Computed values

formula & space group & system & method & remark & result & measured \\
\hline
SnGe2STe2 & P3m1 & neutral tellurium-on-sulfur antisite defect, 24-atom supercell, referenced to the pure elements & MS0 & doubtful: it includes the strain energy of another functional's geometry & formation energy E_f 0.15 eV & - \\
Zr3Au2In & P4/mmm & (110) surface, 8.7 Å film & HSEsol & - & calculated band gap 0.00 eV & - \\
Zr2TiMo3N6 & P312 & neutral zirconium-on-molybdenum antisite defect (site 1 of 3), 36 atoms per supercell & r2SCAN & - & electronic density of states near the Fermi level (within about 0.4 eV) 0.318 states/eV per atom & - \\
TaWMo5 & I4mm & neutral tantalum-on-molybdenum antisite defect (site 5 of 5), 35 atoms per supercell & r2SCAN+SOC & - & electronic density of states near the Fermi level (within about 0.4 eV) 0.445 states/eV per atom & - \\
BaZnIn6 & P4/mmm & - & PBEsol & - & electronic density of states near the Fermi level (within about 0.4 eV) 0.304 states/eV per atom & - \\
Sr2VNbO6 & C2/m & substitutional lutetium impurity at the strontium site, 1/6 substitution & r2SCAN & - & electronic density of states near the Fermi level (within about 0.4 eV) 0.182 states/eV per atom; spin polarization near the Fermi level 94.65 %; net spin magnetic moment per cell 7 μB; highest spin magnetic moment among all atomic sites 1.864 μB & - \\
Pd4Au5 & I4/mmm & (100) surface, 4.3 Å film & SevenNet-l3i5 (machine-learned potential) & - & surface energy γ 1.55 J m-2 & - \\
PtPd3Ni4 & I4/mmm & (100) surface, 3.8 Å film & PBEsol & - & surface energy γ 2.15 J m-2 & - \\
Rh2In2Sn & - & slab model of the (10-10) surface, roughly 8 angstroms thick, using the ordered phase's crystallographic axes, outermost indium atoms replaced by lead & HSE06 & - & work function Φ 4.20 eV & - \\
A-type yttrium(III) oxide(10-11) slab & P-3m1 & 22.1 Å thick & HISS & - & calculated band gap 1.84 eV & bulk Y2O3 (cubic, Ia-3): band gap = 5.6 eV \\
ZrSnS2Se2 & Cm & substitutional tantalum impurity at the tin site (5-fold site), 1/4 substitution & PBEsol & - & energy of substitution -1.79 eV & - \\
Mg3SnSTe2Se & Cm & - & r2SCAN & - & V/N 24.8 A^3/atom & - \\
ZrFeNiSi2(100) slab & I-4m2 & 7.4 Å thick & LDA & - & calculated band gap 0.00 eV & - \\
Na2YScSe4 & P2/m & - & PET-OMAD-S (machine-learned potential) & - & bulk modulus 42 GPa & - \\
Ca2VMnO7 & Cm & neutral oxygen vacancy (site 4 of 5), 33 atoms per supercell & PBEsol & - & net spin magnetic moment per cell 8 μB; highest spin magnetic moment among all atomic sites 2.168 μB & - \\
Ba5Ga(110) slab & P4/mmm & 5.8 Å thick & r2SCAN & - & electronic density of states near the Fermi level (within about 0.2 eV) 1.521 states/eV per atom & - \\